| crystal | symmetry | system | theory | remark | result | expt. |
|---|---|---|---|---|---|---|
| rutile O<sub>2</sub>Ti | - | - | r²SCAN | - | m<sub>h</sub>* (harmonic average over directions) 2.563 m_e | O2Ti (anatase, I41/amd): hole mass 0.8 m_e (298 K) |
| YAl2Si2 | P-3m1 | +1.2% uniaxial strain along [1-100] | r²SCAN | - | mean transverse normal strain -0.330 % | - |
| monoclinic Ga<sub>4</sub>InN<sub>6</sub>Y | Cm, monoclinic | +3.6% isotropic strain within the (010) plane | GGA-PBE | - | calculated lowest direct band-gap energy E<sub>dir</sub> 1.052 eV | - |
| cubic SnTe | - | - | LDA | - | bulk elastic modulus 49 GPa | bulk modulus 44.7 GPa (cubic, single crystal, 150 K, from single-crystal elastic constants) |
| tetragonal Cu<sub>2</sub>Na<sub>2</sub>SeTe | P4mm, tetragonal | - | HSE06 | - | calculated lowest direct band-gap energy E<sub>dir</sub> 1.256 eV | - |
| tetragonal Al<sub>2</sub>BaO<sub>6</sub>Zr | I-42m, tetragonal | - | LDA | doubtful: it includes the strain energy of another functional's geometry | heat of formation -3.3 eV atom⁻¹ | - |
| rhombohedral AlCuTe<sub>2</sub> | R-3m, rhombohedral | - | SevenNet-l3i5 (machine-learned potential) | without LO-TO splitting | maximum zone-center phonon frequency (no LO-TO splitting) 238 1/cm | - |
| WMo | P21/m | - | GGA-PBE | - | heat of formation 0.0 eV atom⁻¹ | - |
| cubic PSn | F-43m, cubic | - | LDA | - | mean atomic volume 28 A^3/atom | - |
| trigonal Ga<sub>3</sub>InSSe<sub>3</sub> | P3m1, trigonal | - | GLLB-SC | - | m<sub>h</sub>* (harmonic average over directions) 0.366 m_e | - |
| tetragonal N<sub>2</sub>TiZr | P4/mmm, tetragonal | - | MS2 | - | mean atomic volume 11 A^3/atom | - |
| monoclinic As<sub>2</sub>In<sub>3</sub>Sb | P2/m, monoclinic | - | r²SCAN | - | D(E) averaged from about 0.4 eV below to about 0.4 eV above E<sub>F</sub> 0.485 states/eV per atom | - |
| trigonal CdS<sub>3</sub>Sn<sub>2</sub> | P-3m1, trigonal | - | GGA-PBE | - | bulk elastic modulus 60 GPa | - |
| GeS<sub>6</sub>TaV | - | 2D form, +1.5% in-plane uniaxial strain perpendicular to the shortest lattice vector | GGA-PBE | - | ionization potential 5.7 eV | - |
| Sc2Se2Te | - | sheet, -1.5% biaxial strain in its plane | BLYP | doubtful | EA 4.7 eV | - |
| orthorhombic B<sub>4</sub>Hf<sub>3</sub>Ti | Cmmm, orthorhombic | lattice parameters set to Hf<sub>3</sub>TiC<sub>4</sub> values | GGA-PBE | - | D(E) averaged from about 0.2 eV below to about 0.2 eV above E<sub>F</sub> 0.464 states/eV per atom | - |